DFT results

| crystal | case | functional | remark | result |
|---|---|---|---|---|
| Ir(111) with one fcc-bound O atom per four top-layer Ir atoms (2×2 periodicity) | Cl atom (bonded to 3 Ir of the surface) of reacted SOCl2 (split into ClOS (on Ir and O) and Cl (on Ir)), 0.98 nm⁻² coverage | PBEsol ΔSCF on r2SCAN+rVV10 geometries | other products may be lower | Cl 2p3/2 BE (vs. E<sub>F</sub>, one-point calibration to experiment) 198.56 eV |
| clean cubic TaN(100) in a distorted geometry | Cl atom (bonded to Mo) of intact adsorbed MoCl5, 0.65 nm⁻² coverage | r2SCAN ΔSCF on r2SCAN+rVV10 geometries | its lab check passed, but had no case like this; the thin slab distorts; the surface is metastable, as it has a lower form; may be in another magnetic state; the slab is probably too thin, so it may be 0.4 eV off | Cl 2p3/2 BE (vs. E<sub>F</sub>, one-point calibration to experiment) 197.32 eV |
| clean monoclinic HfO<sub>2</sub>(-111) slab | Cl atom (bonded to 2 Hf of the surface) of reacted SiMe2Cl2 (split into C2H6ClSi (on Hf and O) and Cl (on Hf)), 0.76 nm⁻² coverage | HSE06 ΔSCF on r2SCAN+rVV10 geometries | its lab check passed, but had no case like this; other products may be lower | Cl 2p3/2 binding energy (referenced to the vacuum level of the adsorbate-free surface, calibrated to one measured line) 203.56 eV |
| AlN(0001) with 75% F coverage relative to the top-layer Al sites | Cl atom (bonded to Zr, and to Al of the surface; one of 2 alike) of intact adsorbed ZrCl4, 1.00 nm⁻² coverage | HSE06 ΔSCF on r2SCAN+rVV10 geometries | its lab check passed, but had no case like this; the slab has an unscreened polarization field; the slab's own field lowers the top's lines by roughly 0.55 eV against the substrate's; a bond of the surface opens | Cl 2p3/2 binding energy (referenced to the vacuum level of the adsorbate-free surface, calibrated to one measured line) 205.62 eV |